DFT results

Task: estimate the r²SCAN result for HfTiMo2N2 (Imma).
Answer: average distance between Ti and its 5 nearest neighbours 2.197 Å